DFT results

amorphous GaZnO_x (Ga/Zn = 5/1), Ga atom (with a share of the trapped electrons; neighbours O at 1.87, 1.97 and 2.02 Å; nearest metal Ga at 2.54 Å; 1.78 Å from the defect) at an O vacancy holding one H (charge -1; as H on metal; the missing O was bonded to 2 Ga and 1 Zn; nearest metals Ga at 1.4 Å, Ga at 1.8 Å, Zn at 2.8 Å, Ga at 3.2 Å and Ga at 3.3 Å) / r²SCAN (remark: not checked against measurements; a learned potential made the glass; metals trap two of the electrons; without the cell's charged background, about 0.2 eV higher per unit of positive charge; with the core hole its sign may differ) / initial-state Ga 1s binding energy relative to the average for gallium in the defect-free film: 0.04 eV / Ga 1s BE shift (initial state only, same atom, defective minus pristine): 0.07 eV
amorphous GaZnO_x (Ga/Zn = 1/2), Ga atom (bonded to 4 O; 2.90 Å from the defect) at an O vacancy (charge +2; the missing O was bonded to 1 Ga and 2 Zn; nearest metals Zn at 2.3 Å, Zn at 2.6 Å, Ga at 2.9 Å, Zn at 3.1 Å and Zn at 3.1 Å) / r²SCAN (remark: not checked against measurements; a learned potential made the glass; without the cell's charged background, about 0.2 eV higher per unit of positive charge; with the core hole its sign may differ) / initial-state Ga 1s binding energy relative to the average for gallium in the defect-free film: 0.37 eV / Ga 1s BE shift (initial state only, same atom, defective minus pristine): 0.56 eV
amorphous GaZnO_x (Ga/Zn = 2/1), Ga atom (bonded to 4 O; 3.68 Å from the defect) at an O vacancy (charge 0; the missing O was bonded to 2 Ga and 1 Zn; nearest metals Ga at 1.5 Å, Ga at 1.6 Å, Zn at 2.4 Å, Zn at 3.1 Å and Ga at 3.2 Å) / r²SCAN (remark: not checked against measurements; a learned potential made the glass; with the core hole its sign may differ) / initial-state Ga 1s binding energy relative to the average for gallium in the defect-free film: -0.23 eV / Ga 1s BE shift (initial state only, same atom, defective minus pristine): -0.03 eV
amorphous 3:1:1 indium-gallium-zinc oxide, Ga atom (bonded to 4 O; 3.75 Å from the defect) at an O vacancy (charge +2; the missing O was bonded to 3 In; nearest metals In at 2.2 Å, In at 2.5 Å, In at 3.1 Å, Ga at 3.5 Å and In at 3.5 Å) / r²SCAN (remark: not checked against measurements; a learned potential made the glass; without the cell's charged background, about 0.2 eV higher per unit of positive charge; with the core hole its sign may differ) / initial-state Ga 1s binding energy relative to the average for gallium in the defect-free film: 0.34 eV / Ga 1s BE shift (initial state only, same atom, defective minus pristine): 0.39 eV
amorphous 3:2:1 indium-gallium-zinc oxide, Ga atom (bonded to 4 O; 3.39 Å from the defect) at an O vacancy holding one H (charge +1; as H on metal; the missing O was bonded to 1 Ga and 3 Zn; nearest metals Ga at 1.8 Å, Zn at 2.1 Å, Zn at 2.4 Å, Zn at 2.5 Å and In at 3.2 Å) / r²SCAN (remark: not checked against measurements; a learned potential made the glass; without the cell's charged background, about 0.2 eV higher per unit of positive charge; with the core hole its sign may differ) / initial-state Ga 1s binding energy relative to the average for gallium in the defect-free film: -0.18 eV / Ga 1s BE shift (initial state only, same atom, defective minus pristine): 0.10 eV
Ga2O3 with an amorphous structure, Ga atom (bonded to 5 O; 3.66 Å from the defect) at an O vacancy holding two H (charge 0; as two H on metals; the missing O was bonded to 3 Ga; nearest metals Ga at 1.9 Å, Ga at 2.2 Å, Ga at 2.6 Å, Ga at 2.7 Å and Ga at 2.9 Å) / r²SCAN (remark: not checked against measurements; a learned potential made the glass; with the core hole its sign may differ) / initial-state Ga 1s binding energy relative to the average for gallium in the defect-free film: 0.02 eV / Ga 1s BE shift (initial state only, same atom, defective minus pristine): -0.02 eV
amorphous In-Ga-Zn oxide (In:Ga:Zn = 2:3:1), Ga atom (bonded to 5 O; 3.89 Å from the defect) at an O vacancy with one H 3.0 Å away (charge -1; as H on metal; the missing O was bonded to 2 Ga and 1 Zn; the metals nearest to the vacant site are Zn at 1.8 Å, In at 2.0 Å, In at 2.5 Å, Ga at 3.3 Å and Ga at 3.5 Å) / r²SCAN (remark: not checked against measurements; a learned potential made the glass; metals trap two of the electrons, and in HSE06 such forms are almost never as stable as charge +1; includes a lasting rearrangement of the glass; without the cell's charged background, about 0.2 eV higher per unit of positive charge; with the core hole its sign may differ) / initial-state Ga 1s binding energy relative to the average for gallium in the defect-free film: 0.13 eV / Ga 1s BE shift (initial state only, same atom, defective minus pristine): 0.17 eV
amorphous In-Ga-Zn oxide (In:Ga:Zn = 1:1:2), Ga atom (bonded to 4 O; to 5 O without the defect; 2.49 Å from the defect) at an O vacancy holding two H (charge 0; as two H on metals; the missing O was bonded to 1 In, 1 Ga and 2 Zn; nearest metals In at 2.1 Å, Zn at 2.1 Å, Zn at 2.1 Å, Ga at 2.5 Å and Zn at 3.4 Å) / r²SCAN (remark: not checked against measurements; a learned potential made the glass; with the core hole its sign may differ) / initial-state Ga 1s binding energy relative to the average for gallium in the defect-free film: 0.55 eV / Ga 1s BE shift (initial state only, same atom, defective minus pristine): 0.13 eV